Calculated properties

Calculations on the reaction O-H* + O-GaCl2* → (O)2GaCl* + HCl (later ligand exchange; following O-H* + GaCl3 → O-GaCl2* + HCl; the grafted Ga is bonded to one O and one OH of the surface) on a-SiO<sub>2</sub> surface with an areal OH density of 4.1 × 10¹⁴ cm⁻² (slab area 1.45 nm² per cell) with r2SCAN+rVV10 (remark: this method missed its lab check on barriers; one patch of a glass that a learned potential made) yield an activation barrier of 1.44 eV.
With HSE06, we obtain for Cl in an interstitial position (Cl<sub>i</sub>) in α-quartz GeO<sub>2</sub> (minimum-energy geometry along the jump path) (remark: not checked against measurements) a lowest principal value of the elastic dipole (positive if it expands the crystal) (charge +1, Fermi level at the valence band top) of 2.6 eV, a middle principal value of the elastic dipole (positive if it expands the crystal) (charge +1, Fermi level at the valence band top) of 3.3 eV and a highest principal value of the elastic dipole (positive if it expands the crystal) (charge +1, Fermi level at the valence band top) of 5.6 eV.
Calculations on a Nb-on-Cd substitution (Nb<sub>Cd</sub>) in CdTe with r2SCAN+rVV10 with HSE06 band edges (remark: a charge may not be stable) yield a zero phonon line (electron capture at charge +2) of 1.41 eV, a relaxation energy (electron capture at charge +2) of 0.18 eV, a mean phonon energy (electron capture at charge +2) of 16 meV, a lower bound on the Huang Rhys factor (electron capture at charge +2) of 11.3, a classical barrier to nonradiative capture (electron capture at charge +2) of 2.06 eV and an emission width at 300 K (electron capture at charge +2) of 0.23 eV.
Calculations on a Zn atom (bonded to 4 O; 2.61 Å from the defect) at interstitial H (charge +1; as a hydroxyl; nearest metals Ga at 2.4 Å, In at 2.5 Å, Zn at 2.6 Å, Zn at 2.7 Å and In at 3.2 Å) in amorphous In-Ga-Zn-O (In:Ga:Zn = 2:1:3) with r2SCAN (remark: such values missed their lab check; a learned potential made the glass; includes a lasting rearrangement of the glass) yield a quadrupole coupling C_Q of ⁶⁷Zn of -16.5 MHz and a field-gradient asymmetry η of 0.18.
With r2SCAN with HSE06 band edges, we obtain for Au in an interstitial position (Au<sub>i</sub>) in ordered ZnSe<sub>0.25</sub>S<sub>0.75</sub> in #215 (chemically ordered alloy, growth conditions giving the lowest formation energy, Δμ(Au) = 0 eV with respect to elemental Au) (remark: a lower state may be missing; not checked against measurements) a formation energy with Fermi level at valence band top (charge +2) of 1.56 eV, a formation energy with Fermi level at valence band top (charge +1) of 0.88 eV, a formation energy with Fermi level at valence band top (charge -1) of 6.16 eV and a formation energy with Fermi level in mid gap of 2.40 eV.
Calculations on an ordered alloy with carbon at a site fraction x = 1/8 on the nitrogen sublattice of TiN in #225 (neutral Ti8N7C cell of symmetry Fm-3m, in tension along [100], other stresses relaxed) with RPBE (remark: not checked against measurements; earlier instabilities weren't tested; the pure host has one before its peak) yield an ideal tensile strength (first peak of the true stress) of 26.2 GPa and an engineering tensile strain at the peak stress of 15 %.
Calculations on antimony incorporated at one Al lattice site 5.7 Å beneath the NiAl(100) surface (Al-terminated) with RPBE on rescaled rev-vdW-DF2 geometries (remark: the same calculation in rev-vdW-DF2 missed its lab check on pure metals; the clean slab may be magnetic) yield a substitution energy (Sb taken from gaseous SbH3 minus 3/2 H2, Al returned to solid Al) of 1.16 eV.
Calculations on the reaction chd* → cyclo[CH2CHCHCHCHCH]* + H* on Rh(111) precovered with 1.9 (MeCp) per nm² (1.57 nm² cell, chd: 1,3-cyclohexadiene) with harmonic transition-state theory on optB88-vdW//rev-vdW-DF2 (remark: the same calculation in rev-vdW-DF2 missed its lab check on clean surfaces' barriers; the saddle is mainly another motion than the bond's breaking; may be too fast, as any rise to the separated fragments isn't counted) yield a log10 of the forward rate constant in s⁻¹ (200 °C) of 8.8, a log10 of the forward rate constant in s⁻¹ (300 °C) of 9.6 and a log10 of the forward rate constant in s⁻¹ (400 °C) of 10.1.
With transition-state theory on PBEsol with r2SCAN+rVV10's prefactor, we obtain for a single Hf adatom at an A step (with a square microfacet) of Re(0001) (remark: the same calculation in r2SCAN+rVV10 missed its lab check on barriers) a rate per path of hopping on the terrace (25 °C) of 8.2e+09 s⁻¹ and a rate per path of hopping on the terrace (100 °C) of 2.3e+10 s⁻¹.
With rev-vdW-DF2//r2SCAN+rVV10, we obtain for OH adsorbed on fluorinated anatase TiO2(001), with 4.7 terminal F per nm² (coverage 0.78 per nm², intact) (remark: not checked against measurements; the real surface's reconstruction is left out) an adsorption energy (negative if bound) of -1.05 eV.
Calculations on an O atom (bonded to 3 In and 1 Zn at 2.08 to 2.30 Å) in amorphous In-Ga-Zn-O (In:Ga:Zn = 4:1:1) (quenched sample no. 5, free of defects) with r2SCAN (remark: such values missed their lab check; a learned potential made the glass) yield a quadrupole coupling C_Q of ¹⁷O of 1.56 MHz and a field-gradient asymmetry η of 0.49.
Calculations on one impact of a neutral 50 eV Ar atom on initially bare monoclinic HfO2(-111), after adding 10.7 HF per nm² (incidence along the surface normal, impact parameter 1.26 Å with respect to H at 0.3 Å depth and 1.79 Å with respect to F at 0.2 Å depth, surface temperature 0 K, depth counted downward from the top host atom) with r2SCAN molecular dynamics (remark: one trajectory, not a mean) yield a depth of the projectile (at 26.6 fs) of 1.20 Å, a depth of the projectile (at 27.8 fs) of 1.33 Å, a depth of the projectile (at 47.2 fs) of 2.44 Å, a depth of the projectile (at 75 fs) of 1.71 Å, a depth of the projectile (at 107.6 fs) of 0.12 Å and a depth of the projectile (at 129.6 fs) of -0.96 Å.
Calculations on the aqueous oxidation of the Si-Ge bond of SiH-Ge at a corner of a ten-atom cage cut from silicon and capped with H, as on a (111) face, with Si elsewhere (a cluster model of SiGe) by peracetic acid (one-step oxidation pathway at c<sub>etchant</sub> = 1 M, model with 3 additional explicit H₂O) with r2SCAN-D4/SMD//B3LYP-D4 (remark: this method missed its lab check) yield a Gibbs energy of the reactant complex relative to the separated reactants (25 °C) of 25.4 kJ/mol, a Gibbs energy of the transition state relative to the separated reactants (Si-O forms, Ge-O forms, Si-Ge breaks, O-O breaks and H transfer, 25 °C) of 79.8 kJ/mol and a Gibbs energy of the product complex relative to the separated reactants (25 °C) of -360.6 kJ/mol.
Calculations on the gas-phase dissociation C2F5CH=CH2 → CH2CHCF2 + CF3 (parent molecule: 3,3,4,4,4-pentafluoro-1-butene) with CCSD(T)//ωB97X-D3(BJ) (remark: not checked against measurements) yield a bond dissociation energy at 0 K of 3.68 eV.
With TASK, we obtain for near-interface In_Hf in an a-HfO<sub>2</sub>/a-In<sub>3</sub>GaZn<sub>2</sub>O<sub>8</sub> stack (d = 1.2 Å from interface 2 into a-HfO<sub>2</sub>, local coordination 6 × O) (remark: one site in one model; a metastable level in HSE06; involves a charge at which the stack's own anions bond to each other; the same calculation in HSE06 missed its lab check) a transition level above valence band of amorphous In3GaZn2O8 (+1/0) of 0.39 eV.
With HSE06, we obtain for Mn on B's site in BN in F-43m (charge 0, spin 2, about D2d symmetry, nucleus: N with 4 B at 1.54 to 1.57 Å, 3.99 Å from the atom with the most spin, mean of 4 alike) (remark: the ground state is unsure) an isotropic ¹⁴N hyperfine coupling a of 1.05 MHz, an axial ¹⁴N hyperfine coupling b (A∥ = a + 2b) of 0.19 MHz, a quadrupole coupling eQVzz/h of ¹⁴N of -0.47 MHz, a field-gradient asymmetry η of 0.09, a net spin on the atom (in its Voronoi cell) of 0.008 electrons and a net s spin on the atom (in its PAW sphere) of 0.001 electrons.
With r2SCAN on HSE06 geometries, we obtain for a Ti–Ge defect pair (Ti<sub>Al</sub>–Ge<sub>Al</sub>) in AlN (charge +1, spin 1/2, about Cs symmetry, nucleus: Al with 4 N at 1.85 to 1.94 Å, 3.19 Å from the atom with the most spin, mean of 2 alike) a quadrupole coupling eQVzz/h of ²⁷Al of 5.61 MHz and a net spin on the atom (in its Voronoi cell) of 0.006 electrons.
Calculations on the aqueous cleavage of the Si-Ge bond of SiH(OH)2-GeH3 (a cluster model of SiGe) by F⁻ with NH4⁺ (3 further explicit waters, etchant at 1 mol/L, its parts already together, associative path) with ωB97M-V/C-PCM//B3LYP-D4 (remark: this method missed its lab check; ωB97M-V's barriers for Ge and SiGe are far above those from measured etch rates) yield a Gibbs energy barrier at 25 °C (largest rise from the reactants or any minimum reached first) of 32.4 kJ/mol and a log10 of the Eyring rate per bond in s⁻¹ (25 °C, 1 mol/L of preassociated etchant) of 7.1.
Calculations on the reaction PH2C(CH3)3(g) → PHC(CH3)3* + H* (dissociative adsorption; PHC(CH3)3 goes to the As atom and H to the Ga atom) at two top atoms that face each other across a trough (bare Ga and bare As) on clean GaAs(110) (1.35 nm² cell) with rev-vdW-DF2//r2SCAN+rVV10 (remark: r2SCAN+rVV10 missed its lab check on barriers; a higher saddle may lie on the way) yield an activation barrier (from the adsorbed state) of 1.16 eV, a transition-state energy (relative to the separated reactants) of 0.16 eV and a reverse barrier of 0.29 eV.
Calculations on a near-interfacial H_i defect in the Al<sub>2</sub>O<sub>3</sub>-on-4H-SiC(0001) structure (interface 2, 4H-SiC(000-1) (C face) against a-Al<sub>2</sub>O<sub>3</sub>, site 0.4 Å into the Al<sub>2</sub>O<sub>3</sub>, nearest neighbours 1 C for charge +1 and 1 C for charge -1) with HSE06 (remark: one site in one model) yield a net spin moment (charge state +1) of 0.00 μB, a length of the H atom's shortest bond, to C (charge state +1) of 1.086 Å and an intrinsic atomic orbital (IAO) charge of the H atom (charge state +1) of 0.17 e.
With r2SCAN, we obtain for Nb on Ga's site in zinc-blende GaP in F-43m (charge +2, atom: P with 1 Nb at 2.39 Å and 3 Ga at 2.43 Å, 2.4 Å from the defect) a Bader charge of P (ground state) of -0.91 e and a change in the Bader charge of P (from the perfect crystal) of -0.11 e.
Calculations on an In atom (neighbours O at 2.04, 2.12, 2.15 and 2.30 Å; H at 1.81 Å; nearest metal Ga at 3.25 Å; 1.81 Å from the defect) at interstitial H (charge -1; as H on metal; nearest metals In at 1.8 Å, In at 1.9 Å, Ga at 2.6 Å, Ga at 3.0 Å and Ga at 3.1 Å) in amorphous In-Ga-O with In:Ga = 1:2 with HSE06 ΔSCF on r2SCAN geometries (remark: not checked against measurements; a learned potential made the glass; usually not the lowest form at this charge; includes a lasting rearrangement of the glass; without the cell's charged background, about 0.2 eV higher per unit of positive charge) yield a core-level In 3d binding-energy shift (relative to its element's mean in the defect-free film) of 0.09 eV.
With r2SCAN+rVV10, we obtain for MeOH adsorbed on bare β-Si3N4(10-10) (molecularly adsorbed at 0.76 per nm²) a shortest bond from adsorbate O to surface Si of 1.82 Å, a largest change in C-O bond length on adsorption of 0.064 Å, a largest change in C-H bond length on adsorption of -0.008 Å and a largest change in O-H bond length on adsorption of 0.008 Å.
With rev-vdW-DF2//r2SCAN+rVV10, we obtain for the reaction NH2N(CH3)2(g) → NH2* + N(CH3)2* (dissociative adsorption; NH2 goes to the N atom and N(CH3)2 to the Ga atom) at two top atoms that face each other across a trough (bare Ga and bare N) on adsorbate-free GaN(10-10) (periodic surface cell, 1.32 nm²) (remark: not checked against measurements) an adsorption energy before reaction (negative if bound) of -2.10 eV and a reaction energy (from the separated reactants to the product) of -1.31 eV.
Calculations on gaseous AlMe2(SiCl3) (name: dimethyl(trichlorosilyl)aluminium) with G0W0@ωB97X-D3(BJ)//ωB97X-D3(BJ) yield a binding energy of occupied level 1 (counted from the highest, with levels of like energy grouped) of 9.8 eV.
Calculations on Si<sub>i</sub> diffusion in cubic ZnS (path: the lowest for long-range travel, charge 0) with r2SCAN (remark: a rival form or path lies close; a doubtful electronic state; not checked against measurements) yield a migration barrier at a hydrostatic volume change of -1.5% of 0.570 eV, a migration barrier at a hydrostatic volume change of +1.5% of 0.601 eV, a migration barrier at -2% biaxial strain in the (001) plane in the most favourable orientation of 0.615 eV, a migration barrier at +2% biaxial strain in the (001) plane in the most favourable orientation of 0.641 eV, a migration barrier at -1% strain under uniaxial stress along [110] in the most favourable orientation of 0.551 eV and a migration barrier at +1% strain under uniaxial stress along [110] in the most favourable orientation of 0.566 eV.
With r2SCAN on rescaled RPBE geometries, we obtain for B in an interstitial position (B<sub>i</sub>) in Fe in #229 (ferromagnetic host, exposed to B<sub>2</sub>H<sub>6</sub> and H<sub>2</sub> at 1 bar each, provided no compound precipitates) (remark: the same calculation in RPBE missed its lab check on heats of solution; this functional tends to overestimate metals' moments; beyond the dilute limit, so only a formal value) a log10 of the solubility in B atoms per host atom (400 °C) of 0.7 and a log10 of the solubility in B atoms per host atom (800 °C) of 2.7.
With PBE0-D3(BJ)//ωB97X-D3(BJ), we obtain for the reactant complex of the gas-phase abstraction Ir(EtCp)(CO)2 + Cl → Ir(cyclo[C(CH2CH2)CHCHCHCH])(CO)2 + HCl (doublet) (remark: not checked against measurements) an enthalpy at 298 K relative to the separated reactants of -136.0 kJ/mol.
With HSE06 on r2SCAN+rVV10 geometries, we obtain for Al-doped wurtzite ZnO with Al on 12.5% of cation sites and charge-compensating vacancies on 6.25% of cation sites (zero external stress, single Zn<sub>39</sub>Al<sub>6</sub>O<sub>48</sub> SQS cell, lowest-lying free (unconstrained) switching path found, 48-f.u. cell) a calculated band gap (at the transition state) of 2.87 eV.
Calculations on the ligand transfer F* + TiCl4 → Cl* + TiFCl3, which hands Cl to the added Zr atom (originally bonded to 6 F; already with 1 Cl in place of as many F) on β-ZrF<sub>4</sub>(100) with one extra ZrF<sub>4</sub> unit (1.54 nm^2 surface supercell) with rev-vdW-DF2//r2SCAN+rVV10 (remark: not checked against measurements) yield an adsorption energy before reaction (negative if bound) of -0.63 eV, a reaction energy (from the separated reactants to the separated products) of 0.09 eV, a reaction energy (from the separated reactants to the adsorbed products, before desorption) of -0.60 eV and a desorption energy of the gaseous product of 0.69 eV.
Calculations on the reaction in water of the HF<sub>2</sub>⁻ anion with the silicon nitride model compound Si(NH<sub>2</sub>)<sub>3</sub>-NH<sub>2</sub> to break the Si–N bond (6 additional explicit water molecules, 1 M etchant, associative pathway, not the lowest path found) with PBE0-D3(BJ)/SMD//B3LYP-D4 (remark: this method missed its lab check; ωB97M-V's Si-N barriers are far below those from measured etch rates) yield a Gibbs energy barrier at 25 °C (largest rise from the reactants or any minimum reached first) of 27.6 kJ/mol.
With ωB97X-D3(BJ), we obtain for the activated complex in the gas-phase protolytic reaction between Ta(CH<sub>3</sub>)<sub>3</sub>Cl<sub>2</sub> and HI that yields Ta(CH<sub>3</sub>)<sub>3</sub>ClI and HCl (on the singlet potential energy surface) a H-Cl distance (forming bond) of 1.63 Å and a H-Cl Mayer bond order (forming bond) of 0.35.